Calculated properties

- ReSnSTe3 [P3m1]: r²SCAN+rVV10 theoretical density 7.971 g/cm^3, average nearest-neighbor distance 2.896 angstrom, lattice parameter a 3.291 angstrom, lattice constant c 15.99 angstrom, mean bond length between the Sn site and its 6 nearest neighbours 3.291 angstrom
- NbKH3 [Pm-3m]: PBE theoretical density 3.558 g/cm^3, average nearest-neighbor distance 2.154 angstrom, lattice parameter a 3.979 angstrom, mean bond length between the Nb site and its 6 nearest neighbours 1.990 angstrom
- RuW [R-3m]: PBEsol theoretical density 16.18 g/cm^3, average nearest-neighbor distance 2.740 angstrom, lattice parameter a 2.750 angstrom, lattice constant c 13.40 angstrom, mean bond length between the W site and its 12 nearest neighbours 2.745 angstrom
- Ni2BaGeAs [C2/m], C2/m chemical order, 56% hetero-pairs: PBEsol theoretical density 6.840 g/cm^3, average nearest-neighbor distance 2.504 angstrom, lattice parameter a 12.00 angstrom, unit cell dimension b 4.155 angstrom, lattice constant c 8.490 angstrom, angle β between the conventional lattice vectors a and c 112.7 deg